First-principles data

Q: What does PBE0 give for YGaO3 (R32) (R32 order with 57% unlike pairs) (remark: doubtful: it includes the strain energy of another functional's geometry)?
A: The energy relative to the R32 order with 71% unlike pairs is 1.183 meV/atom.

Task: estimate the PBE result for GaAlO3 (R3c) (remark: doubtful: it includes the strain energy of another functional's geometry).
Answer: energy relative to the R32 order with 71% unlike pairs -11.28 meV/atom